Relaxed structures from a DFT study of Hf on Ga's site next to Mg on Ga's site in Ga2O3 (C2/m)

They can include metastable forms and reference structures, such as a clean host or a free molecule. Learned potentials proposed many of the starting structures, and made any amorphous part.

A periodic cell (Ga66HfMgO102, charge +1, net moment 1 μB), relaxed in HSEsol:
170
Lattice="-3.3306 -4.5281 -11.1936 -1.3762 -12.0749 5.5968 -10.7897 6.0374 -5.5968" pbc="T T T"
Ga -13.421 1.502 -15.135
O -12.945 -4.532 -13.383
O -12.962 -1.506 -13.384
O -12.938 1.517 -13.38
Ga -10.138 0 -12.856
Ga -10.098 -3.021 -12.847
O -9.118 -4.534 -12.551
O -9.103 -1.495 -12.588
Ga -13.303 -6.038 -12.236
Ga -13.287 -3.02 -12.239
Ga -13.293 0.006 -12.23
Ga -7.25 -1.605 -12.113
O -11.431 -6.042 -11.55
O -11.425 -3.012 -11.555
O -5.352 -4.531 -11.539
O -11.439 -0.008 -11.543
O -7.385 -6.045 -10.853
O -13.479 -7.548 -10.849
O -13.471 -4.526 -10.848
O -7.394 -3.059 -10.802
O -13.47 -1.511 -10.846
Ga -11.633 -10.575 -10.17
Ga -11.613 -7.543 -10.172
Ga -5.511 -6.045 -10.152
Ga -11.615 -4.516 -10.168
Ga -11.607 -1.504 -10.152
Ga -11.598 1.512 -10.15
Ga -5.501 -3.038 -10.133
O -9.713 -7.541 -9.801
O -3.621 -6.041 -9.826
O -9.728 -4.509 -9.844
O -9.712 -1.508 -9.843
O -9.693 1.509 -9.848
Ga -8.73 -9.074 -9.619
Ga -8.739 -6.007 -9.618
Ga -8.74 -3.012 -9.526
Ga -8.715 -0.006 -9.549
O -11.971 -12.09 -9.024
O -11.986 -9.057 -9.044
O -5.867 -7.549 -8.994
O -11.974 -6.028 -9.03
O -5.859 -4.542 -8.998
O -11.954 -3.014 -9.005
O -5.844 -1.522 -9.01
O -11.947 0.006 -9.003
O -11.937 3.022 -9.001
O -8.313 -12.17 -7.883
O -8.228 -9.078 -7.878
O -8.266 -5.939 -7.844
O -8.265 -2.988 -7.775
O -8.262 0.01 -7.786
Ga -11.583 -9.106 -7.28
Ga -5.324 -7.543 -7.253
Ga -11.579 -6.003 -7.265
Ga -5.391 -10.565 -7.221
Ga -5.403 -4.525 -7.237
Ga -11.493 -3.011 -7.244
Ga -5.406 -1.508 -7.245
Ga -11.484 0.004 -7.243
Ga -11.488 3.02 -7.237
O -4.404 -12.079 -6.966
O -10.545 -10.57 -7.02
O -4.388 -9.066 -6.964
O -10.624 -7.552 -6.997
O -4.392 -6.017 -6.957
O -10.519 -4.537 -6.963
O -4.42 -3.017 -6.955
O -10.504 -1.507 -6.955
O -10.502 1.512 -6.957
O -10.502 4.53 -6.965
Hf -8.625 -7.562 -6.694
Ga -8.623 -4.456 -6.614
Ga -2.532 -3.019 -6.624
Ga -8.608 -1.48 -6.627
Ga -8.61 1.512 -6.634
Mg -8.632 -10.582 -6.549
O -6.733 -13.586 -5.973
O -6.657 -7.53 -5.952
O -6.74 -4.529 -5.952
O -6.691 -10.577 -5.919
O -12.835 -9.056 -5.935
O -12.842 -6.022 -5.934
O -6.732 -1.507 -5.95
O -6.739 1.506 -5.948
O -8.764 -12.166 -5.232
O -8.763 -9.013 -5.175
O -8.777 -5.981 -5.215
O -2.68 -4.526 -5.244
O -8.775 -3.005 -5.236
O -2.693 -1.506 -5.236
O -8.773 0.002 -5.24
O -8.782 3.013 -5.245
Ga -6.885 -12.08 -4.564
Ga -6.892 -3.008 -4.557
Ga -6.897 0.001 -4.557
Ga -6.927 3.005 -4.564
Ga -6.864 -9.092 -4.53
Ga -12.989 -7.541 -4.548
Ga -6.866 -6.013 -4.534
O -11.082 -7.531 -4.252
O -4.987 -15.1 -4.235
O -4.989 -12.087 -4.226
O -4.981 -9.066 -4.219
O -4.982 -6.033 -4.23
O -11.106 -4.507 -4.227
O -5 -3.021 -4.234
O -11.087 -1.504 -4.227
O -5.004 -0.001 -4.222
O -11.093 1.504 -4.223
Ga -4.003 -7.55 -3.96
Ga -4.002 -4.522 -3.958
Ga -4.021 -1.511 -3.95
Ga -4.001 -13.592 -3.94
Ga -4 -10.58 -3.95
Ga -10.118 -9.048 -3.918
Ga -10.123 -6.012 -3.927
Ga -10.101 -3.01 -3.942
Ga -10.095 0.002 -3.943
Ga -10.101 3.013 -3.948
O -7.247 -10.582 -3.393
O -7.216 -7.543 -3.428
O -7.229 -4.515 -3.404
O -7.242 -1.509 -3.41
O -7.251 1.503 -3.405
O -3.541 -13.586 -2.177
O -3.54 -10.579 -2.184
O -9.635 -9.049 -2.174
O -3.533 -7.552 -2.201
O -9.627 -6.035 -2.184
O -3.532 -4.527 -2.201
O -9.624 -3.02 -2.189
O -3.537 -1.522 -2.195
O -3.563 1.494 -2.162
Ga -6.786 -7.543 -1.663
Ga -6.778 -1.512 -1.653
Ga -6.781 -10.564 -1.634
Ga -6.772 -4.525 -1.645
O -5.8 -12.075 -1.351
O -5.794 -9.049 -1.36
O -5.786 -6.04 -1.363
O -11.87 -4.533 -1.371
O -5.787 -3.017 -1.346
Ga -3.889 -9.064 -1.062
Ga -3.877 -6.038 -1.075
Ga -3.883 -3.027 -1.053
Ga -3.917 -12.079 -1.025
Ga -9.988 -7.543 -1.034
Ga -9.977 -4.524 -1.039
Ga -3.888 -0.031 -1.043
O -8.106 -7.55 -0.363
O -8.102 -4.528 -0.36
O -2.028 -9.053 -0.348
O -2.021 -6.039 -0.349
O -2.022 -3.021 -0.346
O -4.052 -7.543 0.317
O -10.156 -6.045 0.344
O -4.055 -4.536 0.328
O -4.078 -10.551 0.365
Ga -2.214 -10.553 1.048
Ga -2.181 -7.54 1.036
Ga -2.195 -4.536 1.049
O -6.401 -6.048 1.341
O -6.403 -9.084 1.352
Ga -5.446 -7.569 1.47
Ga -5.39 -10.575 1.672
O -2.545 -12.066 2.195
O -2.58 -9.03 2.202
O -2.561 -6.053 2.208
Ga -2.076 -12.075 3.954
Ga -2.053 -9.06 3.952

A periodic cell (Ga66HfMgO102), relaxed in HSEsol:
170
Lattice="-3.3306 -4.5281 -11.1936 -1.3762 -12.0749 5.5968 -10.7897 6.0374 -5.5968" pbc="T T T"
Ga -13.412 1.507 -15.135
O -12.954 -4.535 -13.384
O -12.967 -1.508 -13.379
O -12.937 1.521 -13.376
Ga -10.109 -0.001 -12.85
Ga -10.108 -3.024 -12.842
O -9.126 -4.538 -12.556
O -9.13 -1.516 -12.559
Ga -13.32 -6.04 -12.238
Ga -13.3 -3.024 -12.236
Ga -13.288 0.006 -12.228
O -11.438 -6.044 -11.555
O -11.44 -3.022 -11.552
O -5.347 -4.54 -11.545
O -11.437 -0.007 -11.543
O -7.385 -6.044 -10.853
O -13.485 -7.548 -10.849
O -13.48 -4.532 -10.846
O -7.391 -3.044 -10.838
O -13.475 -1.509 -10.842
Ga -11.607 -10.584 -10.166
Ga -11.614 -7.545 -10.177
Ga -5.505 -6.035 -10.159
Ga -11.617 -4.516 -10.172
Ga -5.512 -3.019 -10.157
Ga -11.606 -1.505 -10.156
Ga -11.597 1.506 -10.151
O -9.715 -7.545 -9.81
O -3.611 -6.037 -9.826
O -9.725 -4.507 -9.849
O -9.72 -1.509 -9.824
O -9.701 1.502 -9.831
Ga -8.74 -9.087 -9.631
Ga -8.74 -6.01 -9.618
Ga -8.721 -3.007 -9.556
Ga -8.708 -0.011 -9.551
O -11.969 -12.089 -9.017
O -11.984 -9.057 -9.049
O -5.853 -7.538 -8.998
O -11.972 -6.028 -9.033
O -5.858 -4.532 -9.007
O -11.964 -3.016 -9.009
O -5.848 -1.523 -8.998
O -11.957 0.003 -9.003
O -11.938 3.018 -8.999
O -8.213 -9.075 -7.896
O -8.202 -12.176 -7.822
O -8.271 -5.949 -7.844
O -8.268 -2.992 -7.79
O -8.264 0.008 -7.782
Ga -11.591 -9.103 -7.28
Ga -5.32 -7.542 -7.254
Ga -11.573 -6.003 -7.27
Ga -11.496 -3.01 -7.25
Ga -5.409 -13.587 -7.245
Ga -5.419 -10.57 -7.224
Ga -5.402 -4.523 -7.249
Ga -5.405 -1.509 -7.242
Ga -11.488 0.003 -7.244
Ga -11.481 3.019 -7.238
O -4.419 -12.079 -6.967
O -10.56 -10.55 -6.997
O -4.396 -9.071 -6.964
O -10.622 -7.551 -7.002
O -4.389 -6.013 -6.96
O -10.517 -4.535 -6.973
O -10.506 -1.508 -6.959
O -10.5 1.509 -6.957
O -10.495 4.528 -6.964
O -4.419 -3.018 -6.947
Hf -8.623 -7.585 -6.694
Ga -8.597 -13.589 -6.64
Mg -8.609 -10.65 -6.627
Ga -8.62 -4.462 -6.626
Ga -2.535 -3.016 -6.62
Ga -8.611 -1.486 -6.636
Ga -8.606 1.51 -6.632
O -6.654 -7.522 -5.955
O -6.738 -4.528 -5.961
O -6.735 -1.512 -5.951
O -6.713 -13.613 -5.94
O -6.68 -10.554 -5.892
O -12.841 -9.05 -5.931
O -12.835 -6.028 -5.938
O -6.737 1.503 -5.945
O -8.755 -12.159 -5.209
O -8.758 -9.019 -5.18
O -8.769 -5.988 -5.22
O -2.681 -4.525 -5.24
O -8.776 -3.009 -5.244
O -2.694 -1.504 -5.232
O -8.774 -0.001 -5.24
O -8.769 3.014 -5.244
Ga -6.9 -12.081 -4.563
Ga -6.893 -3.01 -4.565
Ga -6.903 0.001 -4.556
Ga -6.9 3.01 -4.557
Ga -6.865 -9.101 -4.526
Ga -12.984 -7.547 -4.549
Ga -6.864 -6.021 -4.538
O -11.074 -7.543 -4.255
O -4.989 -15.103 -4.225
O -4.996 -12.084 -4.214
O -4.978 -9.059 -4.212
O -4.98 -6.031 -4.232
O -11.086 -4.523 -4.245
O -5 -3.02 -4.231
O -11.085 -1.505 -4.24
O -5.01 -0.002 -4.229
O -11.078 1.515 -4.233
Ga -4.011 -13.591 -3.941
Ga -4.007 -10.578 -3.943
Ga -10.11 -9.063 -3.926
Ga -4 -7.546 -3.945
Ga -10.111 -6.025 -3.931
Ga -4.001 -4.521 -3.949
Ga -10.108 -3.013 -3.947
Ga -4.023 -1.506 -3.946
Ga -10.102 0.001 -3.945
Ga -10.086 3.019 -3.948
O -7.249 -10.582 -3.381
O -7.209 -7.545 -3.42
O -7.231 -4.517 -3.412
O -7.247 -1.514 -3.413
O -7.255 1.502 -3.405
O -3.542 -13.585 -2.177
O -3.541 -10.573 -2.179
O -9.636 -9.054 -2.176
O -3.539 -7.547 -2.186
O -9.626 -6.037 -2.185
O -3.536 -4.527 -2.193
O -9.631 -3.022 -2.192
O -3.544 -1.514 -2.191
O -3.549 1.485 -2.186
Ga -6.775 -4.524 -1.652
Ga -6.784 -1.513 -1.656
Ga -6.778 -10.567 -1.628
Ga -6.771 -7.545 -1.648
O -5.789 -9.056 -1.367
O -5.785 -6.032 -1.374
O -11.872 -4.53 -1.37
O -5.79 -3.017 -1.351
O -5.797 -12.078 -1.344
Ga -3.884 -3.021 -1.052
Ga -3.913 -12.074 -1.025
Ga -3.895 -9.056 -1.034
Ga -9.979 -7.546 -1.033
Ga -3.885 -6.041 -1.045
Ga -9.982 -4.527 -1.038
Ga -3.893 -0.004 -1.04
O -2.026 -9.057 -0.356
O -8.107 -7.55 -0.367
O -2.02 -6.034 -0.351
O -8.102 -4.526 -0.364
O -2.017 -3.017 -0.349
O -4.061 -7.544 0.349
O -10.146 -6.044 0.346
O -4.052 -4.526 0.328
O -4.071 -10.562 0.363
Ga -2.198 -10.562 1.043
Ga -2.195 -7.543 1.046
Ga -2.184 -4.528 1.046
O -6.389 -9.072 1.34
O -6.385 -6.07 1.335
Ga -5.399 -10.568 1.657
Ga -5.384 -7.577 1.658
O -2.527 -12.076 2.191
O -2.518 -9.06 2.183
O -2.52 -6.031 2.194
Ga -2.069 -12.075 3.953
